Calculated properties

At the r²SCAN level, CaIrSn (space group P-62m) shows an Ir 5d PDOS per atom integrated over occupied states of 8.5, an occupied Ir 5d band center relative to the Fermi level of -2.13 eV, a Sn 5s PDOS per atom integrated over occupied states of 1.5, an occupied Sn 5s band center relative to the Fermi level of -7.67 eV, a Sn 5p PDOS per atom integrated over occupied states of 2.9 and an occupied Sn 5p band center relative to the Fermi level of -3.15 eV.

According to r2SCAN+rVV10, C2H6CsNO4S2 (space group P21/c) has an electron m* at 2° relative to the a axis of 0.55 m_0, an electron effective mass along the b axis of 0.56 m_0 and an electron m* at 2° relative to the a–b plane normal of 0.60 m_0.

At the r2SCAN+U shifted to the HSE06 gap level, Na$_3$Li$_3$Mn$_2$(CO$_3$)$_2$(PO$_4$)$_2$ (space group P1) shows a direct absorption edge (α = 1 μm⁻¹) of 6.12 eV, a calculated absorption onset energy minus bandgap of 0.96 eV, a direct absorption edge (α = 10 μm⁻¹) of 7.81 eV, an optical absorption coefficient for vertical transitions at a wavelength of 589 nm of 0.00 per μm and a theoretical maximum power conversion efficiency of a 0.5 μm thick solar cell from direct absorption of 0.0 %.

According to r²SCAN, Sr$_2$PdGe$_2$ (space group C2/m) has an average net Bader charge per Sr atom of 1.37 e, an average net Bader charge per Pd atom of -0.92 e and an average net Bader charge per Ge atom of -0.91 e.

According to r2SCAN+rVV10, CsLaCdSe3 (space group Cmcm) has a formation energy relative to the convex hull of 0.0 meV atom⁻¹, a cohesive energy of 4.06 eV/atom and a ρ of 5.15 g/cc.

At the r²SCAN level, CaRhIrAl$_2$ (space group P4/nmm) shows a total DOS at the Fermi energy calculated with SOC of 0.34 per eV per atom and an E$_{coh}$ with spin-orbit coupling of 5.02 eV/atom.

According to r2SCAN+rVV10, AgAuSn$_2$Te$_4$ (space group P2/m) has a total DOS at the Fermi energy calculated with SOC of 0.33 per eV per atom.

At the r²SCAN level, NbCuGe2 (space group P4/nmm) shows an average atomic basin volume of niobium from Bader analysis of 14.5 Å^3, an average atomic basin volume of copper from Bader analysis of 12.2 Å^3 and an average atomic basin volume of germanium from Bader analysis of 16.9 Å^3.

At the r2SCAN+U level, Na$_3$Cd$_2$FeO$_6$ (space group C2/m) shows a Cd 4d PDOS per atom integrated over occupied states of 9.9, a centre of gravity of the occupied Cd 4d states with respect to the top of the valence band of -6.57 eV, a Fe 3d PDOS per atom integrated over occupied states of 5.6, a centre of gravity of the occupied Fe 3d states with respect to the top of the valence band of -5.65 eV, an O 2p PDOS per atom integrated over occupied states of 5.1 and a centre of gravity of the occupied O 2p states with respect to the top of the valence band of -2.11 eV.

According to r²SCAN, Cu$_3$Mg$_2$SbO$_6$ (space group R$\bar{3}$c) has a ΔH$_f$ of -1.7 eV/atom.

At the r²SCAN level, BaPt$_2$Ge$_2$ (space group Cmcm) shows a mean atomic volume of 23 A^3/atom.

At the r²SCAN level, ScZr$_4$P$_5$ (space group I4/mmm) shows a stiffness matrix element C$_{11}$ of 237 GPa, a stiffness matrix element C$_{12}$ of 126 GPa, a stiffness matrix element C$_{13}$ of 41.5 GPa, a stiffness matrix element C$_{33}$ of 316 GPa, a stiffness matrix element C$_{44}$ of 55.6 GPa and a stiffness matrix element C$_{66}$ of 139 GPa.